Computed values

Q: What does HSE06 on r2SCAN geometries give for an O atom (bonded to 4 Zn; 3.91 Å from the defect) at an O vacancy holding one H (charge -1; as H on metal; the missing O was bonded to 1 In and 3 Zn; nearest metals Zn at 1.8 Å, Zn at 2.2 Å, In at 2.3 Å, Zn at 2.5 Å and Zn at 3.1 Å) in amorphous indium zinc oxide with an atomic In:Zn ratio of 1:5 (remark: such values missed their lab check; a learned potential made the glass; it may ionize in a larger cell; metals trap two of the electrons, and in HSE06 such forms are almost never as stable as charge +1)?
A: The oxygen-17 quadrupolar coupling C_Q is 1.10 MHz.

Q: What does r2SCAN+rVV10//rev-vdW-DF2 give for bond cleavage in Al(C2H5)3* yielding Al(C2H5)2* and C2H5* on the Al-terminated θ-CuAl2(001) facet with a pre-existing Cu adlayer of 21.9 atoms per nm² (1.46 nm² surface supercell) (remark: the same calculation in rev-vdW-DF2 missed its lab check on clean surfaces' barriers; the surface itself rearranges; the layer rearranges into a lower form than its reference; an adsorbed state may be short-lived; the layer has a lower arrangement that the search missed; counts from the reactant's rearranged layer; the layer is metastable)?
A: The activation energy from the adsorbed reactant is 0.45 eV.

Q: What does r²SCAN give for an H atom (of a hydroxyl; nearest O at 1.018 and 1.52 Å; its O has Zn at 2.03 Å (which has 4 O), In at 2.16 Å (5 O)) at interstitial H (charge -1; as a hydroxyl; nearest metals Zn at 2.3 Å, In at 2.6 Å, In at 2.8 Å, Zn at 2.9 Å and In at 2.9 Å) in amorphous In-Ga-Zn oxide (In:Ga:Zn = 5:1:6) (remark: such values missed their lab check, which had only other elements; a learned potential made the glass; it may ionize in a larger cell; metals trap two of the electrons, and in HSE06 such forms are almost never as stable as charge +1)?
A: The ²H NMR quadrupolar coupling parameter C_Q is 0.153 MHz and the electric-field-gradient (EFG) asymmetry η is 0.02.

Q: What does r2SCAN-D4/SMD//B3LYP-D4 give for the silicon nitride wet-etch step in which H2O cleaves the Si-N bond of the model cluster Si(OH)3-N(SiH3)2 in aqueous solution (model with 3 extra explicit waters, reacting associatively in pure water) (remark: this method missed its lab check; ωB97M-V's Si-N barriers are far below those from measured etch rates)?
A: The maximum Gibbs energy rise from the reactants or any minimum to a later transition state at 25 °C is 87.9 kJ/mol and the base-10 logarithm of the per-bond Eyring rate (s⁻¹) in neat water at 25 °C is -2.6.